Calculated properties

Q: What does r2SCAN give for glide by [100] on the (013) slip plane of Si2W in No. 139 (interlayer distance across the slip plane: 2.00 Å) (remark: not checked against measurements)?
A: The γ_usf with in-plane atomic positions held fixed and relaxation along the plane normal is 3319 mJ/m², the normalized displacement at the GSFE curve maximum, with atoms relaxed only normal to the fault plane is 0.5 and the theoretical shear strength from the maximum slope of the γ-surface slip path, with relaxation only perpendicular to the slip plane is 31.62 GPa.

Task: estimate the PBEsol ΔSCF on r2SCAN+rVV10 geometries result for a C atom (bonded to 2 O, and to O and Hf of the surface) of intact adsorbed CO2 on hydroxylated (-111) face of monoclinic-phase HfO2 bearing 2.3 terminal and 2.3 bridging OH groups per square nanometer (areal coverage of 0.76 per square nanometer) (remark: its lab check passed, but had no case like this; at best metastable, as a reacted form is lower; less sure, as electrons probably drifted into a level that the hole pulls down).
Answer: C 1s core-electron binding energy (CEBE) from the adsorbate-free substrate's vacuum level on a scale anchored to one measured line 294.56 eV